Task: estimate the PBE result for F₄InNa (R3̄m, rhombohedral).
Answer: conduction-band effective mass 0.56 m0

Q: What does WC give for MgPb(101̄0) surface (R3̄m, rhombohedral) (9.3 Å film)?
A: The WF is 3.8 eV.

Task: estimate the r²SCAN result for the point defect Ta_{Ti} in SiTi (Cmmm, orthorhombic) (1 in 16).
Answer: electronic density of states near the Fermi level (within about 0.4 eV) 0.546 states/eV per atom

Task: estimate the MACE-MPA-0 (machine-learned potential) result for NiPt₃Si₄ (Pm, monoclinic).
Answer: formation energy per atom -0.6 eV per atom

Task: estimate the SevenNet-l3i5 (machine-learned potential) result for PbSe₂Sn₃Te₂ (I4/mmm, tetragonal) (remark: doubtful: the cell and its end members may not have kept one structure).
Answer: enthalpy of mixing ΔH_mix from the P4/mmm end members Pb₂SeTe and Sn₂SeTe -2.301 meV atom⁻¹

Task: estimate the PBEsol result for AsCd₂MgP(112̄0) surface (P3m1, trigonal) (8.4 Å film).
Answer: electron affinity (EA) 4.4 eV

Q: What does HSE06 give for the neutral point defect Va_{Al} in AlGaO₆Sc₂ (R3, rhombohedral) (40-atom cell)?
A: The theoretical largest Eg near the Fermi energy is 4.529 eV, the theoretical gap between the highest occupied and lowest unoccupied levels is 1.615 eV, the total magnetic moment per cell is 3 Bohr magnetons and the largest local spin magnetic moment μ_spin is 0.532 Bohr magnetons.

Task: estimate the WC result for the point defect Bi_{Ge} (site 1 of 2) in Ge₃O₈Ti (C2/m, monoclinic) (11.1% Bi) (remark: doubtful).
Answer: total magnetic moment per cell 0.333 Bohr magnetons and largest local spin magnetic moment μ_spin 0.068 Bohr magnetons